Simulation summary

| Formula | Space group | Case | Method | Remark | Result |
|---|---|---|---|---|---|
| rhombohedral SiSbSe3 | R-3, rhombohedral | freestanding sheet, 1-layer-thick film | rVV10 | - | orientationally averaged effective hole mass (harmonic average) 0.706 m₀ |
| ZnCd3O8 | R-3 | - | DFT-PBEsol | - | orientationally averaged effective hole mass (harmonic average) 1.134 m₀; Voigt–Reuss–Hill shear modulus 43.03 GPa; polycrystalline Young's modulus (Hill) 116.2 GPa; maximum zone-centre vibrational frequency of the computational cell 888.5 cm⁻¹; energy of mixing ΔE_mix (reference states: ZnO2 and CdO2, both in space group Pa-3) 19.82 meV/atom; Voigt-Reuss-Hill Poisson ratio ν_VRH 0.350 |
| monoclinic AlFrPo2 | C2/c, monoclinic | - | DFT-PBEsol | - | orientationally averaged effective hole mass (harmonic average) 0.607 m₀; Voigt–Reuss–Hill shear modulus 5.37 GPa; polycrystalline Young's modulus (Hill) 14.05 GPa; Voigt-Reuss-Hill Poisson ratio ν_VRH 0.308; longitudinal sound speed in the polycrystalline material 1.721 km/s |
| Re2SSeTe2 | P-1 | sheet, 3 layers | optB88-vdW | - | orientationally averaged effective hole mass (harmonic average) 1.155 m₀ |
| monoclinic ordered Ag2HfS2Te0.5Se0.5 | Cm, monoclinic | - | DFT-r2SCAN | - | orientationally averaged effective hole mass (harmonic average) 0.518 m₀; energy of mixing ΔE_mix (reference states: Ag2HfS2Se and Ag2HfS2Te, both in space group C2/m) 9.685 meV/atom |
| Pb2GeBr6 | P-31m | - | rVV10 | - | orientationally averaged effective hole mass (harmonic average) 0.817 m₀; Voigt–Reuss–Hill shear modulus 7.93 GPa; polycrystalline Young's modulus (Hill) 20.87 GPa; C11 36.43 GPa; C12 13.54 GPa |
| tetragonal AlIn2PSb2 | I-4m2, tetragonal | - | DFT-r2SCAN | - | orientationally averaged effective hole mass (harmonic average) 0.124 m₀ |
| tetragonal Ag2BeSiSe4 | I-4, tetragonal | - | MVS | - | orientationally averaged effective hole mass (harmonic average) 0.579 m₀ |
| orthorhombic ScSeCl | Pmmn, orthorhombic | freestanding sheet, N = 2 layers | r²SCAN+D3(BJ) | - | orientationally averaged effective hole mass (harmonic average) 0.367 m₀ |
| orthorhombic MnRbCs2O4 | Imm2, orthorhombic | - | DFT-PBEsol | doubtful | orientationally averaged effective hole mass (harmonic average) 4.748 m₀ |
| CaZnAsCl | R-3m | sheet, 1 layer | rVV10 | - | orientationally averaged effective hole mass (harmonic average) 0.204 m₀ |
| trigonal MnS2O6F2 | P-3, trigonal | freestanding sheet, N = 3 layers | rVV10 | doubtful | orientationally averaged effective hole mass (harmonic average) 6.324 m₀ |